First-principles data

When orthorhombic RuSrO3 (C2221) is calculated with HSE, the density of states within about 0.4 eV of the Fermi energy is 0.364 states/eV per atom.
When monoclinic CuSnBaSe3 (P21/m) is calculated with GGA-PBEsol, the density of states within about 0.4 eV of the Fermi energy is 0.439 states/eV per atom.
When an antimony atom occupying a tin lattice site (12-fold site) in monoclinic Sn4Ti6Zr (C2/m) (1 in 12) is calculated with GGA-PBEsol, the density of states within about 0.4 eV of the Fermi energy is 1.010 states/eV per atom.
We ran GGA-PBEsol on tetragonal Ni4HfSi2 (P42/mnm) and found that its density of states within about 0.4 eV of the Fermi energy is 0.741 states/eV per atom.
When a neutral vacancy on the iodine sublattice in rhombohedral Mo3S3I (R-3) (28-atom cell) is calculated with HSE, the density of states within about 0.4 eV of the Fermi energy is 0.436 states/eV per atom.
When VCr5 (Cmmm) is calculated with LAK, the density of states within about 0.4 eV of the Fermi energy is 0.535 states/eV per atom.
When tetragonal Pt5Mg2P2 (P4/mmm) is calculated with LDA, the density of states within about 0.4 eV of the Fermi energy is 0.264 states/eV per atom.
When orthorhombic Bi2In5Te (Fmm2) is calculated with GGA-PBEsol, the density of states within about 0.4 eV of the Fermi energy is 0.435 states/eV per atom.